First-principles data

GaAlN2 (Pm), -2.4% biaxial strain in the (010) plane / PBEsol / maximum distance from Ga to its first-shell neighbors: 1.933 Å / strain perpendicular to the (010) plane: 1.750 %